First-principles data

When electrons in huntite-type dysprosium aluminum borate is calculated with HSE06, the Seebeck coefficient at 900 K and a carrier concentration of 1e+18 cm⁻³ is -773 uV/K, the Seebeck coefficient at 900 K and a carrier concentration of 1e+19 cm⁻³ is -574 uV/K, the Seebeck coefficient at 900 K and a carrier concentration of 1e+20 cm⁻³ is -376 uV/K and the Seebeck coefficient at 900 K and a carrier concentration of 1e+21 cm⁻³ is -175 uV/K.
When electrons in orthorhombic bismuth vanadate is calculated with r2SCAN+SOC, the Seebeck coefficient at 900 K and a carrier concentration of 1e+18 cm⁻³ is -827 uV/K, the Seebeck coefficient at 900 K and a carrier concentration of 1e+19 cm⁻³ is -628 uV/K, the Seebeck coefficient at 900 K and a carrier concentration of 1e+20 cm⁻³ is -430 uV/K and the Seebeck coefficient at 900 K and a carrier concentration of 1e+21 cm⁻³ is -230 uV/K.
We ran r2SCAN+SOC on electrons in BaY₆Si₃B₆O₂₄F₂ in #156 and found that its Seebeck coefficient at 900 K and a carrier concentration of 1e+18 cm⁻³ is -650 uV/K, its Seebeck coefficient at 900 K and a carrier concentration of 1e+19 cm⁻³ is -453 uV/K, its Seebeck coefficient at 900 K and a carrier concentration of 1e+20 cm⁻³ is -260 uV/K and its Seebeck coefficient at 900 K and a carrier concentration of 1e+21 cm⁻³ is -102 uV/K.
When holes in KAlSi3O8 in P-1 is calculated with HSE06+SOC (remark: The holes are so heavy that they may hop rather than move in bands, which the calculation assumes), the Seebeck coefficient at 900 K and a carrier concentration of 1e+18 cm⁻³ is 793 uV/K, the Seebeck coefficient at 900 K and a carrier concentration of 1e+19 cm⁻³ is 594 uV/K, the Seebeck coefficient at 900 K and a carrier concentration of 1e+20 cm⁻³ is 396 uV/K and the Seebeck coefficient at 900 K and a carrier concentration of 1e+21 cm⁻³ is 195 uV/K.
We ran HSE06+SOC on holes in Sr2Al2GeO7 in P21 (remark: The holes are so heavy that they may hop rather than move in bands, which the calculation assumes) and found that its Seebeck coefficient at 900 K and a carrier concentration of 1e+18 cm⁻³ is 813 uV/K, its Seebeck coefficient at 900 K and a carrier concentration of 1e+19 cm⁻³ is 615 uV/K, its Seebeck coefficient at 900 K and a carrier concentration of 1e+20 cm⁻³ is 417 uV/K and its Seebeck coefficient at 900 K and a carrier concentration of 1e+21 cm⁻³ is 218 uV/K.
When electrons in strontium pyroborate (Sr₂B₂O₅) in #14 is calculated with HSE06+SOC, the Seebeck coefficient at 900 K and a carrier concentration of 1e+18 cm⁻³ is -548 uV/K, the Seebeck coefficient at 900 K and a carrier concentration of 1e+19 cm⁻³ is -351 uV/K and the Seebeck coefficient at 900 K and a carrier concentration of 1e+20 cm⁻³ is -167 uV/K.
We ran r2SCAN+SOC on electrons in Ba₂YO₃F in #129 and found that its Seebeck coefficient at 900 K and a carrier concentration of 1e+18 cm⁻³ is -588 uV/K, its Seebeck coefficient at 900 K and a carrier concentration of 1e+19 cm⁻³ is -390 uV/K and its Seebeck coefficient at 900 K and a carrier concentration of 1e+20 cm⁻³ is -195 uV/K.
When electrons in layered perovskite K₂MgF₄ is calculated with r2SCAN+SOC, the Seebeck coefficient at 900 K and a carrier concentration of 1e+18 cm⁻³ is -565 uV/K, the Seebeck coefficient at 900 K and a carrier concentration of 1e+19 cm⁻³ is -368 uV/K and the Seebeck coefficient at 900 K and a carrier concentration of 1e+20 cm⁻³ is -181 uV/K.